Simulation summary

DFT-PBEsol gives the Σ5 (310)[001] symmetric tilt grain boundary in fluorite CoSi2 (remark: not checked against measurements; may include another fault beside the boundary; a lower structure may exist) a W_sep of 3.69 J m-2.
ωB97M-V//ωB97X-D3(BJ) predicts that the gas-phase dissociative ionization e⁻ + CF3CF2CHF2 → n-C3F7⁺ + H + 2 e⁻ (parent molecule: 1,1,1,2,2,3,3-heptafluoropropane) has a thermochemical threshold Eth(0 K) of 13.38 eV.
DFT (r2SCAN) gives β-Ni₃Sb (remark: the lattice has imaginary phonons at 295 K in one or more functionals) an a-axis lattice constant of 5.865 Å. As measured, Ni3Sb (Fm-3m) has a = 6.05 Å (cubic).
r²SCAN+rVV10 gives an isolated Ru adatom on Mg(0001) (remark: the adatom is metastable, as it's lower once it enters or rearranges the surface; functionals disagree on its spin) an energy change on exchange with a surface atom of -2.649 eV.
DFT (r2SCAN) gives a Zn atom (bonded to 4 O; 3.40 Å from the defect) at an O vacancy holding one H (charge -1; as H on metal; the missing O was bonded to 1 In and 3 Zn; nearest metals Zn at 1.7 Å, In at 2.0 Å, Zn at 2.3 Å, Zn at 3.1 Å and Zn at 3.2 Å) in InGaZnO₄ (amorphous, low density, 4.75 g/cm³) (remark: such values missed their lab check; a learned potential made the glass; it may ionize in a larger cell; metals trap two of the electrons, and in HSE06 such forms are almost never as stable as charge +1) a ⁶⁷Zn quadrupole coupling C_Q (eQV_zz/h) of -20.9 MHz and a quadrupolar asymmetry of 0.69.
DFT (r2SCAN) predicts that F on the C site in 4H-carborundum (on the quasi-cubic site of C, net spin 1 μB at charge +2 and 0 μB at charge +1) (remark: one charge is never the lowest (negative U); such barriers missed their lab check, and real ones can be far lower) has a classical hole-capture energy barrier from the crossing of the configuration-coordinate curves, initial charge +1 of 0.02 eV and a Marcus barrier height for hole trapping at the defect with charge +1 of 0.00 eV.
DFT (r2SCAN) gives a Si vacancy near the interface of pseudomorphic Si₀.₇₅Ge₀.₂₅ on Si(001) (7.6 Å into the Si0.75Ge0.25 from interface 1, at a site bonded to 1 Ge + 3 Si) (remark: one site in one model; shallow levels aren't counted) a lowest-energy charge state with the Fermi level at the Si₀.₇₅Ge₀.₂₅ valence band edge of 0.00 e and a stable charge state for the Fermi level at the Si₀.₇₅Ge₀.₂₅ conduction band minimum of -2 e.
hybrid DFT (HSE06) predicts that Al on Si's site in β-Si3N4 (space group P63/m) (in its lowest form at each charge) (remark: not checked against measurements) has a ΔE^f (q = -1, EF = Ev, hydrostatic, ΔV/V0 = -1.5%) of 113 meV, a ΔE^f (q = -1, EF = Ev, hydrostatic, ΔV/V0 = +1.5%) of -113 meV, a change in defect formation energy at -2% biaxial strain in the (001) plane for charge state -1, with the Fermi level at the VBM of 185 meV, a change in defect formation energy at +2% biaxial strain in the (001) plane for charge state -1, with the Fermi level at the VBM of -206 meV, a ΔE_form (-1% strain, uniaxial stress ∥ [100], q = -1, EF at VBM, most stable orientation) of 8 meV and a ΔE_form (+1% strain, uniaxial stress ∥ [100], q = -1, EF at VBM, most stable orientation) of -45 meV.
ωB97M-V/C-PCM//B3LYP-D4 with no outer waters gives the aqueous equilibrium [Mn(H2O)6]²⁺ + C2H7NO ⇌ [Mn(C2H7NO)(H2O)4]²⁺ + 2 H2O (ligand, in any protonation state: ethanolamine) (remark: the same calculation in ωB97M-V/SMD missed its lab check) a common logarithm of the equilibrium binding constant at 25 °C of 6.4.
PBE0-D3(BJ) predicts that the gas-phase reaction Sb(OH) → Sb + OH has a Sb-O bond length to the leaving ligand in the reactant of 1.969 Å, a total Wiberg-Mayer bond order to the leaving ligand of 0.92, a k_rel (relaxed force constant) of the bond undergoing dissociation of 315 N/m, a q_Bader(leaving ligand) in the reactant of -0.61 e and a ΔE_elec for dissociation into unrelaxed fragments of 301 kJ/mol.
rev-vdW-DF2 gives pseudomorphic Pb on clean ZrN(100) (remark: the same calculation in r2SCAN+rVV10 missed its lab check on wetting; a layer relaxed to another structure in this method) a ΔE per atom for adding monolayer 2 from unstrained bulk metal of 0.04 eV.
dielectric-dependent range-separated hybrid r²SCAN predicts that free-standing single layer of 1T-HfSe₂ with one adsorbed hydrogen atom (remark: a shallow level, mostly set by the cell's size; depends on the cell's size; one charge is never the lowest in HSE06 (negative U); such values missed their lab check) has a (0/+) level relative to the valence band maximum of 1.46 eV, a (0/+) level's depth below the conduction band minimum of 0.59 eV and a (+1/0) transition level referenced to vacuum of -5.03 eV.
DFT (r2SCAN) predicts that a Zn atom (bonded to 4 O; 3.50 Å from the defect) at an O vacancy holding two H (charge 0; as two H on metals; the missing O was bonded to 2 In and 1 Ga; nearest metals Ga at 1.8 Å, In at 2.1 Å, Zn at 3.0 Å, In at 3.2 Å and Zn at 3.4 Å) in amorphous In-Ga-Zn oxide (In:Ga:Zn = 5:1:6) (remark: such values missed their lab check; a learned potential made the glass; includes a lasting rearrangement of the glass) has a ⁶⁷Zn quadrupole coupling C_Q (eQV_zz/h) of -19.8 MHz and a quadrupolar asymmetry of 0.08.
DFT (r2SCAN) predicts that α-gallia has a phonon f_max of 21.3 THz, a speed of sound of the slow TA branch averaged over all directions of 3.88 km s⁻¹, an angle-averaged fast transverse acoustic (FTA) wave speed of 4.29 km s⁻¹ and a compressional wave speed averaged over propagation directions of 7.74 km s⁻¹.
hybrid DFT (HSE06) gives the vacancy–Al complex (v_O–Al_Zr) in ordered Hf₀.₅Zr₀.₅O₂ (space group Pc, No. 7) (an ordered alloy, in its lowest form at each charge) (remark: the supercell may bias an open shell's anisotropy; not checked against measurements) a dE_f/dε for biaxial strain in the (001) plane, tension positive, q = 0 of 75 meV/% and a slope of defect formation energy vs. axial tensile strain, uniaxial stress in the [100] direction, q = 0 of 8 meV/%.
r²SCAN-D4//ωB97X-D3(BJ) gives the gas-phase dissociative electron attachment e⁻ + BH2Et → BHEt⁻ + H (remark: not checked against measurements; a ground state's spin is unsure) a thermochemical threshold Eth(0 K) of 4.24 eV.
r²SCAN with spin–orbit coupling predicts that YNiGe2 (space group Cmcm) (r2SCAN structure, axes a < c < b) has a G/A (ballistic) across (111) of 0.543 ×10¹⁵ S/m².
hybrid DFT (HSE06) gives Be at a substitutional site in Si (elemental silicon) (in its lowest form at each charge) a (2−/−) level relative to the valence band maximum of 0.41 eV, a rate of change with pressure of ET − EV for the (-1/-2) level of -6 meV/GPa and a linear pressure coefficient of E_CBM − ε(-1/-2) of -12 meV/GPa.
ωB97M-V//ωB97X-D3(BJ) gives the gas-phase dissociation Mo(PMe3)⁻ → Mo⁻ + PMe3 (remark: not checked against measurements) a ΔE_diss(0 K) of -0.04 eV.
r²SCAN with HSE06 band edges gives Gd on the Al site in α-aluminium oxide (in the growth that favours it most, with chemical potentials relative to the elements of -1.64 eV for Gd and -0.11 eV for Al) (remark: the guest's 4f shell is frozen; not checked against measurements) an energy of formation for net charge 0 with the electron chemical potential at the VBM of 3.36 eV, an energy of formation for net charge -1 with the electron chemical potential at the VBM of 11.96 eV, an energy of formation for net charge -2 with the electron chemical potential at the VBM of 20.24 eV and a ΔHf (EF = E_VBM + Eg/2) of 3.36 eV.
DFT (r2SCAN) predicts that O on C's site in a stack of monoclinic HfO2(001) between TaC(001) electrodes (4.4 Å inside the electrode from interface 1, at a site bonded to 6 Ta, 7.5×10¹³ per cm²) (remark: one site in one model) has a nearest-neighbor distance of the O atom, to Ta of 2.31 Å and a QTAIM atomic charge of O of -1.45 e.
CCSD(T)//ωB97X-D3(BJ) predicts that dissociative electron ionisation of an isolated SiH₃(NH₂) molecule into SiH₃⁺, neutral NH₂ and 2 outgoing electrons (remark: not checked against measurements) has a thermochemical threshold Eth(0 K) of 12.43 eV.
RPBE ΔSCF on r²SCAN+rVV10 geometries gives an F atom (bonded to B, and to Al of the surface) of intact adsorbed BF3 on bare RuAl (110) substrate (coverage 1.00 per nm²) (remark: its lab check passed, but had no case like this) a F 1s BE (vs. EF, one-point calibration to experiment) of 685.79 eV.
a collision-limit estimate on ωB97M(2)//PBE0-D3(BJ) predicts that the gas-phase reaction BMe2(OSiH3) → BMe(OSiH3) + Me (remark: not checked against measurements) has an upper bound on log10(k∞/s⁻¹) at 200 °C of -29.2, an upper bound on log10(k∞/s⁻¹) at 300 °C of -20.9 and an upper bound on log10(k∞/s⁻¹) at 400 °C of -15.1.
RPBE//r²SCAN+rVV10 predicts that an inhibitor layer of diethyl disulfide (bound by Et2S2 → 2 C2H5S*) on clean (110) facet of W (1.48 nm² cell) (remark: r2SCAN+rVV10 missed its lab check on layers' densities and losses) has a saturation packing density, limited by available sites or by a loss of over 2.1 eV in energy gain relative to the first molecule of 2.0 molecules per nm².
RPBE//rev-vdW-DF2 predicts that the reaction CN* → C* + N* on N-terminated ε-TaN(10-11) has an intrinsic activation energy of the surface step, from the adsorbed reactant of 2.25 eV.
CCSD(T)//ωB97X-D3(BJ) gives gaseous GeCl2I (name: dichloroiodogermyl radical) (remark: not checked against measurements) a vertical ionization energy of 8.99 eV, an IP_ad of 8.08 eV and an adiabatic EA of 3.82 eV.
rev-vdW-DF2 gives adsorbed SiH on the (111) surface of rhodium (1.01 nm² cell) (remark: the surface itself rearranges) an eΦ at an adsorbate coverage of 11.9 per nm² of 4.22 eV and a Δq_Bader per adsorbate (mean, negative for electron gain) at 11.9 nm⁻² of 0.71 e.
ωB97M-V//ωB97X-D3(BJ) predicts that the breakup of the free negative ion NbF₅(CO)⁻ into NbF₄(CO) and F⁻ fragments (remark: not checked against measurements) has a ΔE_diss(0 K) of 3.94 eV.
DFT (LDA) gives AlN (wurtzite), Y content 41.7% of cation sites (stress-free, one quasi-random Al28Y20N48 cell, uniform polarization reversal through the layered hexagonal structure) (remark: the same calculation in r2SCAN+rVV10 missed its lab check; real films switch at far lower fields) an intrinsic coercive field from the maximum slope of the switching path, forward of 12.8 MV/cm and an Ec,int from the path's maximum slope, backward direction of 15.8 MV/cm.
PBEsol + Boltzmann transport gives PdSi(010) surface, MnP prototype, beneath a thin Al₂O₃ film quenched from the melt (layer of 51 atoms per nm², mean of 2 samples, 137 Å² surface cell) (remark: the same calculation in r2SCAN missed its lab check on pure metals; a learned potential made the layer) a 1 − p, with p the Fuchs specularity parameter (0 for specular reflection) of 0.855, a resistivity increase due to surface scattering times film thickness, per surface, for thick films, averaged over the direction of current flow of 19.99 μΩ cm nm, a resistivity increase due to surface scattering times film thickness, per surface, for thick films carrying current along [100] of 14.32 μΩ cm nm and a resistivity increase due to surface scattering times film thickness, per surface, for thick films carrying current along [001] of 25.72 μΩ cm nm.
ωB97M-V//r²SCAN+rVV10 gives the reaction Hf(OCH3)* + CH3OH(g) → Hf(OCH3)2* + H* (on O) at a top Hf atom (originally bonded to 5 O) on pristine amorphous HfO₂ surface (1.19 nm² cell) (remark: not checked against measurements; a state may be metastable; one patch of a glass that a learned potential made) a reaction energy for uptake of the ligand of -1.60 eV.